Calculated properties

According to r2SCAN on HSE06 geometries, Sb on N's site in wurtzite GaN (P63mc) (charge +1, spin 1/2, about C1 symmetry, nucleus: Ga with 3 N at 1.91 to 1.94 Å and 1 Sb at 2.42 Å, 2.42 Å from the atom with the most spin) has a C_Q(⁶⁹Ga) of 22.0 MHz and a spin-up minus spin-down electron count in the atom's Voronoi cell of 0.027 electrons.